{"compound": "Cs2MgI3Cl", "space_group": "Immm", "method": "HSE06", "calculated lowest direct band-gap energy E_dir [eV]": 4.237}
{"compound": "InPbCrF6", "space_group": "P3", "method": "r²SCAN+rVV10", "elastic stiffness constant C33 [GPa]": 26.94, "elastic stiffness constant C44 [GPa]": 16.28, "maximum site-projected spin moment [μB]": 2.540, "Poisson's ratio (Hill)": 0.277}
{"compound": "NaCuHgSnSe4", "space_group": "I-4", "system": "ε_biax = +2.4% in the (110) plane", "method": "SevenNet-0 (machine-learned potential)", "E_strain [meV/atom]": 5.402, "average in-plane normal stress (+ tensile, − compressive) [GPa]": 1.299}
{"compound": "Ta2HfW5", "space_group": "P-4m2", "method": "PBEsol+SOC", "cell volume per atom [Å3/atom]": 16.4}
{"compound": "1T-HfS2", "space_group": "P-3m1", "method": "PET-OMAD-S+D3(BJ) (machine-learned potential)", "average κ_L at 300 K [W/m·K]": 12.27, "κ_lat ⊥ c at 300 K [W/m·K]": 16.48, "c-axis κ_lat at 300 K [W/m·K]": 3.842, "direction-averaged lattice contribution to the thermal conductivity at 300 K with every element isotopically pure [W/m·K]": 12.38}
{"compound": "FeAuNi", "space_group": "I4mm", "method": "r²SCAN", "net spin moment [μB per atom]": 1.27}
{"compound": "PdF3", "space_group": "R-3c", "method": "r²SCAN", "remark": "without LO-TO splitting", "highest optical phonon frequency at Γ [cm⁻¹]": 531}
{"compound": "Mg3Cu2In", "space_group": "P4/mmm", "method": "OFR2", "cell volume per atom [Å3/atom]": 17.2}
{"compound": "Rb3KI4", "space_group": "Cmmm", "method": "PBEsol", "cell volume per atom [Å3/atom]": 47.1}
{"compound": "WZn2Ga", "space_group": "P4/mmm", "method": "vdW-DF2", "cell volume per atom [Å3/atom]": 16.1}
{"compound": "Hf2TaN3", "space_group": "Immm", "method": "PET-MAD-S 1.6 (machine-learned potential)", "cell volume per atom [Å3/atom]": 11.3}
{"compound": "LiLu2NbO6", "space_group": "R3", "method": "HSE03+SOC", "calculated band gap [eV]": 5.33}